0.25 ML O(hcp)/Ru(0001)-(2×2), surface Ru atom (bonded to 2 H and 9 Ru, and to Si of the adsorbate; 1.0 Å below the adsorbate-free surface's top heavy atom) beside reacted SiH3Cl (split into ClHSi (on O and Ru) and 2 × H (on Ru)), at a coverage of 0.99/nm²
functional: r2SCAN ΔSCF on r2SCAN+rVV10 geometries
remark: its lab check passed, but had no case like this; other products may be lower
ruthenium 3d5/2 electron binding energy below the Fermi level after calibration against a single experimental peak: 279.80 eV
Ru 3d5/2 BE shift from the substrate signal: -0.20 eV
initial-state contribution to the Ru 3d5/2 core-level shift relative to the substrate peak: -0.27 eV
final-state contribution to the Ru 3d5/2 core-level shift relative to the substrate peak: 0.07 eV

bare RuAl(110), surface Ru atom (bonded to 6 Al and 4 Ru, and to Cl of the adsorbate; 0.2 Å above the adsorbate-free surface's top heavy atom; one of 4 alike) beside intact adsorbed NbCl5, coverage 1.00 per nm²
functional: r2SCAN ΔSCF on r2SCAN+rVV10 geometries
remark: its lab check passed, but had no case like this; its calibration, in a metal, may not carry over; at best metastable, as a reacted form is lower
ruthenium 3d5/2 electron binding energy below the Fermi level after calibration against a single experimental peak: 278.95 eV